DFT results

crystal, symmetry, case, method, remark, result
rutile-type iridium oxide (100) surface, -, 4.5 Å thick film, PBEsol, -, work function Φ 6.00 eV
aluminum vanadate, "F-43m, no. 216", "Pb at the Al position (Pb_{Al}), 1 out of 8", HSEsol, -, computed largest energy gap near the Fermi level 2.443 eV; computed energy of the lowest unoccupied state relative to the highest occupied state 1.266 eV; total magnetic moment per cell 1 μB; largest atomic spin magnetic moment 0.166 μB
Hf2ZrTaSi2, Fmm2, "Nb substituting for Hf, 1 in 12", PBEsol, -, substitution energy E_sub 0.30 eV
AlPtRh2, "I-4m2, no. 119", "Pb at the Al position (PbAl), 1 out of 8", LDA, doubtful: it includes the strain energy of another functional's geometry, substitution energy E_sub 2.54 eV
Mo5Nb (010) surface, "C2/m, no. 12", 4.5 Å thick film, WC, doubtful: it includes the strain energy of another functional's geometry, E_surf 3.06 J m-2
strontium nickelate, "P63mc, no. 186", -, PET-OMAD-S+D3(BJ) (machine-learned potential), -, softest optical mode frequency at q = 0 (negative if unstable) 68.64 cm⁻¹
L12 Ir3V (311) surface, -, 5.7 Å thick film, HSE12s, doubtful: it includes the strain energy of another functional's geometry, E_surf 3.70 J m-2
IrMnTaTi (110) surface, "F-43m, no. 216", 8.7 Å thick film, rMS-RPBEl, -, work function Φ 4.46 eV
AuIr2La3Mg3, "P-62m, no. 189", -, r2SCAN+SOC, doubtful: it includes the strain energy of another functional's geometry, ΔE_f -0.67 eV atom⁻¹
AsGa3PSb, "Pmn21, no. 31", "Sn at the Ga position (SnGa) (next to 1 As, 2 P and 1 Sb), 1 out of 12", PET-MAD-S 1.6 (machine-learned potential), -, substitution energy E_sub 1.03 eV
CaIn4MnS8, "R3m, no. 160", "Ga at the In position (GaIn) (4-fold site), 1 out of 8", HSE06, not the ground state, mean density of states in a window of roughly ±0.4 eV centred on E_F 0.026 states/eV per atom; spin polarization near E_F 97.95 %; total magnetic moment per cell 10 μB; largest atomic spin magnetic moment 4.551 μB
Bi4CdK4Sr3, "I-42m, no. 121", -, PET-OMAD-S (machine-learned potential), -, polycrystalline shear wave velocity 1.193 km s⁻¹; θ_D from elastic constants 114.3 K
MgNaO2Rb (001) surface, "C2/c, no. 15", 9.3 Å thick film, HSE06, -, mean nearest-neighbour (NN) spacing 2.169 angstrom; slab thickness between the outermost nuclei 8.218 angstrom; shortest interatomic distance 1.848 angstrom
Ga6PAs2Sb3, P3m1, -, r2SCAN, -, unit-cell parameter a 4.154 angstrom; lattice parameter c 20.35 angstrom
AuLa2Pt2, "P4/mbm, no. 127", -, HSE06, doubtful: it includes the strain energy of another functional's geometry, ΔE_f -1.14 eV atom⁻¹
Al6CoRh2Ru3, "C2/m, no. 12", "Ag at the Ru position (AgRu) (site 1 of 2), 1 out of 6", HSE06, -, substitution energy E_sub 1.52 eV